Calculated properties

amorphous SiO2, reaction Si-O + H2S → Si-SH + H-O of one molecule with one Si-O bond, at one 1.62 Å bond picked as typical, with the attacked Si bonded to 4 O, and the leaving O to 2 Si at an angle of 142° to the bond; transition-state theory on r2SCAN+rVV10 (remark: not checked against measurements; a learned potential made the glass; no tunnelling or back reaction); log10 of the prefactor in s⁻¹ (including the zero-point term, 900 °C) 11.9